DFT results

formula; symmetry; system; theory; remark; result
A15 V3Sn; -; Rh on the Sn site (Rh_Sn), substitution level 1/8; DFT (r2SCAN); -; density of states N(E) averaged over approximately E_F ± 0.4 eV 1.163 states/eV per atom
PtCu3; Pm-3m; Ca substituting for Cu, 1 in 24; DFT (r2SCAN); -; density of states N(E) averaged over approximately E_F ± 0.4 eV 0.354 states/eV per atom
LaN2; I4/mmm, no. 139; C on the N site (CN), with 4.17% carbon; DFT (r2SCAN); doubtful: the cells may differ in a second way, such as a distortion that only some of them made, so their differences needn't come from the stated change; density of states N(E) averaged over approximately E_F ± 0.4 eV 0.514 states/eV per atom
Ba2SrTiAl2O9; P-3m1, no. 164; -; WC; doubtful: the average over energy may be far from the value at the Fermi level itself, and can even change the other way; density of states N(E) averaged over approximately E_F ± 0.4 eV 0.669 states/eV per atom
Sr2AsPF2; Pm, no. 6; -; hybrid DFT (HSE06); -; "density of states N(E) averaged over approximately E_F ± 0.4 eV 0.136 states/eV per atom; E_mix (ref. SrAsF and SrPF, both Cmcm) 8.902 meV atom⁻¹"
Pt3AgCu2Al2; Pmmm; neutral Al vacancy, 32-atom cell; DFT (r2SCAN); -; density of states N(E) averaged over approximately E_F ± 0.4 eV 0.238 states/eV per atom
Ta3W2Mo; Cmmm; neutral Mo-on-Ta antisite (next to 2 Mo and 6 W), 36-atom cell; hybrid DFT (HSE06); -; density of states N(E) averaged over approximately E_F ± 0.4 eV 0.605 states/eV per atom
Be12Nb; I4/mmm, no. 139; neutral Be vacancy (VBe) (12-fold site), 52-atom supercell; vdW-DF3-opt2; -; density of states N(E) averaged over approximately E_F ± 0.4 eV 0.203 states/eV per atom